MgSn4Te5 (space group I4/m) by r²SCAN -> calculated min. direct gap 0.756 eV
Ca4AsS2Cl (space group I4/mmm) by TPSSh -> calculated min. direct gap 2.115 eV
MgLiCuGeSTe3 (space group P1) by evGW@r²SCAN -> calculated min. direct gap 1.749 eV, median photon energy of the optical transitions 5.357 eV
C6H10N4O (space group P-1), under 1 GPa by PBE0 -> calculated min. direct gap 5.855 eV